Calculated properties

transition-state theory on r²SCAN+rVV10 predicts that the reaction O-H* + SiH3Cl → O-SiH3* + HCl on a-SiO2 (4.1 OH/nm²) (cell footprint 1.45 nm², gas pressure set to 10 Pa) (remark: not checked against measurements; one patch of a glass that a learned potential made; the reference surface relaxed to a lower form; the slab has a lower form) has an E_a for desorption of the gaseous product (Arrhenius, 250 °C) of 0.36 eV, a log10 of the attempt frequency for desorption of the volatile product in s⁻¹ at 250 °C of 15.2 and a log10 k in s⁻¹ for the product desorption step at 250 °C of 11.7.